DFT results

Within DFT (PBEsol), 4H-Al3GaN4 (thickness 20 µm, doping 2e15 cm⁻³) is found to have an energy above the binaries of 12.8 meV per atom. Within r2SCAN meta-GGA, rubidium diuranate (space group No. 14) is found to have a magnetic moment of 0.0 μB per atom. Within HSE06 hybrid DFT, wurtzite beryllium selenide (space group No. 186) is found to have a theoretical least direct gap of 4.98 eV and a theoretical band gap with spin-orbit coupling of 3.96 eV. As measured, BeSe (adamantine, F-43m) has a band gap of 4.3 eV (300 K). As measured, BeSe (zincblende, F-43m) has a smallest direct gap of 5.5 eV (direct gap at zone centre). sodium lanthanum oxide (space group No. 166) was studied in r2SCAN meta-GGA, where its volume equals 16 Å³ per atom. double perovskite Ba2MgWO6 (space group Fm-3m) was studied in PET-OMat, on slabs that it relaxed and DFT didn't, where its mean surface energy of the equilibrium shape, from slabs that a learned potential alone relaxed equals 1.00 J/m², its share of the equilibrium shape on its main form of face, from slabs that a learned potential alone relaxed equals 67 %, its flatness of the equilibrium shape, from slabs that a learned potential alone relaxed equals 1, its elongation of the equilibrium shape, from slabs that a learned potential alone relaxed equals 1 and its sphericity of the equilibrium shape, from slabs that a learned potential alone relaxed equals 0.95. Pt(111)-supported Pd3Rh with an intermediate rhodium layer was studied in PBE, where its d-band centre equals -2.11 eV. Within r2SCAN+rVV10, orthorhombic palladium monogermanide is found to have a magnetic moment of 0.0 μB per atom. Within DFT (PBE), alpha-MnAs (space group P63/mmc) is found to have a formation energy of -0.2 eV per atom. As measured, MnAs (P63/mmc) has a formation enthalpy of -13.7 kcal/mol (298 K).